{"formula": "Al4NiGdGe2", "sg": "R-3m", "xc": "r2SCAN", "average Bader volume of Gd [Å3]": 18.4, "average Bader volume of Ni [Å3]": 30.6, "average Bader volume of Al [Å3]": 8.6, "average Bader volume of Ge [Å3]": 32.7}
{"formula": "VGa2ZnO6", "sg": "C2/c", "xc": "r2SCAN+U", "average Bader volume of Zn [Å3]": 10.6, "average Bader volume of Ga [Å3]": 8.1, "average Bader volume of V [Å3]": 7.4, "average Bader volume of O [Å3]": 13.3}
{"formula": "Hf3Ge2P", "sg": "Immm", "xc": "r2SCAN", "average Bader volume of Hf [Å3]": 14.1, "average Bader volume of Ge [Å3]": 24.6, "average Bader volume of P [Å3]": 23.5}
{"formula": "Ni2HfSn", "sg": "P63/mmc", "xc": "r2SCAN", "average Bader volume of Ni [Å3]": 14.7, "average Bader volume of Hf [Å3]": 13.8, "average Bader volume of Sn [Å3]": 19.2}
{"formula": "RhLa2Se", "sg": "Cmcm", "xc": "r2SCAN+rVV10", "average Bader volume of La [Å3]": 22.6, "average Bader volume of Rh [Å3]": 27.9, "average Bader volume of Se [Å3]": 31.9}
{"formula": "Co3FeZr2", "sg": "R-3m", "xc": "r2SCAN", "average Bader volume of Zr [Å3]": 14.0, "average Bader volume of Fe [Å3]": 13.8, "average Bader volume of Co [Å3]": 14.6}
{"formula": "TiCl3", "sg": "P31", "xc": "r2SCAN+U+rVV10", "average Bader volume of Ti [Å3]": 9.4, "average Bader volume of Cl [Å3]": 29.1}
{"formula": "BiPd2Ba5", "sg": "I4/mcm", "xc": "r2SCAN", "average Bader volume of Ba [Å3]": 33.8, "average Bader volume of Pd [Å3]": 38.0, "average Bader volume of Bi [Å3]": 59.4}
{"formula": "C12H10CoN8", "sg": "P-1", "xc": "r2SCAN+rVV10", "average Bader volume of Co [Å3]": 9.5, "average Bader volume of C [Å3]": 10.6, "average Bader volume of N [Å3]": 13.2, "average Bader volume of H [Å3]": 5.9}
{"formula": "AgPd5", "sg": "Cmmm", "xc": "r2SCAN", "average Bader volume of Pd [Å3]": 15.4, "average Bader volume of Ag [Å3]": 14.8}
{"formula": "Cu4LaSi3", "sg": "P4/mmm", "xc": "r2SCAN", "average Bader volume of La [Å3]": 20.1, "average Bader volume of Cu [Å3]": 14.0, "average Bader volume of Si [Å3]": 16.8}
{"formula": "ZnAuLa2", "sg": "Fm-3m", "xc": "r2SCAN", "average Bader volume of La [Å3]": 24.1, "average Bader volume of Au [Å3]": 32.8, "average Bader volume of Zn [Å3]": 26.2}
{"formula": "C24H24FeN6O2Se2", "sg": "P-1", "xc": "r2SCAN+rVV10", "average Bader volume of N [Å3]": 15.8, "average Bader volume of H [Å3]": 6.1, "average Bader volume of Fe [Å3]": 9.6, "average Bader volume of C [Å3]": 10.4, "average Bader volume of O [Å3]": 14.5, "average Bader volume of Se [Å3]": 36.5}
{"formula": "C16H16BFeP", "sg": "P-1", "xc": "r2SCAN+rVV10", "average Bader volume of Fe [Å3]": 10.4, "average Bader volume of B [Å3]": 4.1, "average Bader volume of C [Å3]": 11.4, "average Bader volume of P [Å3]": 10.6, "average Bader volume of H [Å3]": 7.6}
{"formula": "Ir2ThCeP2", "sg": "P-3m1", "xc": "r2SCAN", "average Bader volume of Ce [Å3]": 18.7, "average Bader volume of Th [Å3]": 20.2, "average Bader volume of Ir [Å3]": 21.8, "average Bader volume of P [Å3]": 17.8}
{"formula": "Mo2TaO6", "sg": "P42nm", "xc": "r2SCAN+U", "average Bader volume of Ta [Å3]": 9.0, "average Bader volume of Mo [Å3]": 11.5, "average Bader volume of O [Å3]": 12.4}
{"formula": "Pd8TeSe2", "sg": "C2/m", "xc": "r2SCAN", "average Bader volume of Pd [Å3]": 16.6, "average Bader volume of Te [Å3]": 19.6, "average Bader volume of Se [Å3]": 16.0}
{"formula": "Cs2MnGaS4", "sg": "Fddd", "xc": "r2SCAN+rVV10", "average Bader volume of Cs [Å3]": 38.9, "average Bader volume of Mn [Å3]": 12.4, "average Bader volume of Ga [Å3]": 12.6, "average Bader volume of S [Å3]": 34.9}
{"formula": "C14H10CuN2O11Sr", "sg": "P-1", "xc": "r2SCAN+rVV10", "average Bader volume of Sr [Å3]": 16.9, "average Bader volume of Cu [Å3]": 10.2, "average Bader volume of C [Å3]": 7.6, "average Bader volume of O [Å3]": 16.1, "average Bader volume of N [Å3]": 11.7, "average Bader volume of H [Å3]": 3.3}
{"formula": "MgAg2Cl5", "sg": "C2/m", "xc": "r2SCAN+rVV10", "average Bader volume of Ag [Å3]": 20.0, "average Bader volume of Mg [Å3]": 5.3, "average Bader volume of Cl [Å3]": 28.0}
{"formula": "CoSb2F12", "sg": "P-1", "xc": "r2SCAN+U+rVV10", "average Bader volume of Co [Å3]": 9.1, "average Bader volume of Sb [Å3]": 8.3, "average Bader volume of F [Å3]": 13.9}
{"formula": "SrCa3", "sg": "C2/m", "xc": "r2SCAN", "average Bader volume of Sr [Å3]": 34.5, "average Bader volume of Ca [Å3]": 50.3}
{"formula": "ZnFeZr2", "sg": "P4/mmm", "xc": "r2SCAN", "average Bader volume of Zr [Å3]": 15.8, "average Bader volume of Fe [Å3]": 19.8, "average Bader volume of Zn [Å3]": 19.3}
{"formula": "InRaSb", "sg": "Pnma", "xc": "r2SCAN+rVV10", "average Bader volume of Ra [Å3]": 34.5, "average Bader volume of In [Å3]": 32.3, "average Bader volume of Sb [Å3]": 48.5}
{"formula": "NbHfGe2Sb2", "sg": "P4mm", "xc": "r2SCAN", "average Bader volume of Hf [Å3]": 14.5, "average Bader volume of Nb [Å3]": 15.4, "average Bader volume of Ge [Å3]": 19.0, "average Bader volume of Sb [Å3]": 25.8}
{"formula": "AlCa2F7", "sg": "Pnma", "xc": "r2SCAN", "average Bader volume of Ca [Å3]": 11.7, "average Bader volume of Al [Å3]": 3.0, "average Bader volume of F [Å3]": 14.5}
{"formula": "TiIn2Br2Cl4", "sg": "C2/m", "xc": "r2SCAN+U+rVV10", "average Bader volume of In [Å3]": 28.5, "average Bader volume of Ti [Å3]": 8.4, "average Bader volume of Br [Å3]": 32.3, "average Bader volume of Cl [Å3]": 27.9}
{"formula": "ZnY4Se3", "sg": "Pm-3m", "xc": "r2SCAN", "average Bader volume of Y [Å3]": 16.6, "average Bader volume of Zn [Å3]": 32.4, "average Bader volume of Se [Å3]": 31.7}
{"formula": "Cu3In2(PO4)4", "sg": "P21/c", "xc": "r2SCAN+U", "average Bader volume of Cu [Å3]": 10.0, "average Bader volume of In [Å3]": 11.4, "average Bader volume of P [Å3]": 2.8, "average Bader volume of O [Å3]": 14.4}
{"formula": "Ni6GaAs", "sg": "P4/mmm", "xc": "r2SCAN", "average Bader volume of Ni [Å3]": 10.7, "average Bader volume of Ga [Å3]": 11.0, "average Bader volume of As [Å3]": 13.7}
{"formula": "NdO2H2Cl", "sg": "P21/m", "xc": "r2SCAN", "average Bader volume of Nd [Å3]": 16.3, "average Bader volume of O [Å3]": 13.6, "average Bader volume of H [Å3]": 2.5, "average Bader volume of Cl [Å3]": 27.7}
{"formula": "VPtTe2", "sg": "P21/c", "xc": "r2SCAN+rVV10", "average Bader volume of Pt [Å3]": 20.7, "average Bader volume of V [Å3]": 11.0, "average Bader volume of Te [Å3]": 31.6}